In2CdSiAs4 [I-42m, No. 121] | hybrid DFT (HSE06) | formation energy -0.29 eV/atom
Ru2MnAs [Fm-3m, No. 225], ruthenium-site gold, 1 in 16 | SevenNet-l3i5 (machine-learned potential) | substitution energy 1.95 eV
Mg5STe2Se2 [Cm] | TASK | electron effective mass 0.43 m_e
BiSn4In10 [I4/m, No. 87] | BLYP (remark: doubtful: it relaxed to a cell whose proportions differ from the given one's by over 8%) | volume 36.7 Å³/atom